1. Sn3GeS8 (I-42m): PET-OMat-S+D3(BJ) (machine-learned potential) bulk modulus 31 GPa
2. Zn4TeS2Se (Pm): Stillinger-Weber (force field) bulk modulus 86 GPa
3. Al2GaBAs4 (P-42m): GGA-PBEsol bulk modulus 83 GPa
4. Cs2AgGaCl6 (P-3m1): GGA-PBE bulk modulus 10 GPa